Calculations on the 3C polytype of SiC (F-43m) with phosphorus substituting for 3.12% of the carbon at a dopant density of 1.5×10²¹ cm⁻³ (periodically repeated neutral dopants, lattice constants fixed at the undoped r2SCAN values, no SOC) with DFT (r2SCAN) (remark: not checked against measurements) yield a band velocity renormalization v/v_undoped at the Fermi surface (corrected for Brillouin-zone folding) of 1, a Fermi-surface spectral weight of the unfolded band of 94 %, a P character of the band at the Fermi surface of 3.2 % and a contribution of the replaced host atom to the band at the Fermi surface before doping of 0.9 %.

Calculations on InP (F-43m) with Be replacing 1.56% of the In atoms (3.1×10²⁰ cm⁻³) (periodically repeated neutral impurity, at the pure host's r2SCAN+rVV10 lattice constants, SOC not included) with TASK on r2SCAN geometries (remark: not checked against measurements) yield a band velocity renormalization v/v_undoped at the Fermi surface (corrected for Brillouin-zone folding) of 0.98, a Fermi-surface spectral weight of the unfolded band of 98 %, a Be character of the band at the Fermi surface of 0.2 % and a contribution of the replaced host atom to the band at the Fermi surface before doping of 0.4 %.

Calculations on InAs (F-43m) at 6.25% Bi occupancy of the As site (1.1×10²¹ Bi atoms per cm³) (periodically repeated neutral impurity, at the pure host's r2SCAN+rVV10 lattice constants, SOC not included) with HSE06 on r2SCAN geometries (remark: not checked against measurements) yield a ratio of doped to pristine conduction band velocity where EF would lie with one electron per dopant, corrected for the array's zone folding of 1.01, a Bloch character of the unfolded conduction band at the filling level for one electron per dopant atom of 95 %, a Bi character of the CB (at EF for 1 e⁻ per dopant) of 2.3 % and a site-projected conduction-band weight (replaced atom, before doping, at the level reached with one electron per dopant) of 3.0 %.

Calculations on the 4H polytype of SiC (P6₃mc) with phosphorus substituted for 2.78% of its carbon atoms (1.3×10²¹ dopants per cm³) (periodic neutral impurity centers of 3m symmetry, hexagonal site with a first shell of 4 Si, pristine r2SCAN lattice vectors, non-SOC calculation) with HSE06 on r2SCAN geometries (remark: not checked against measurements; another form is close in energy, and other methods may prefer it) yield a band velocity renormalization v/v_undoped at the Fermi surface (corrected for Brillouin-zone folding) of 1, a Fermi-surface spectral weight of the unfolded band of 93 %, a P character of the band at the Fermi surface of 3.3 % and a contribution of the replaced host atom to the band at the Fermi surface before doping of 0.7 %.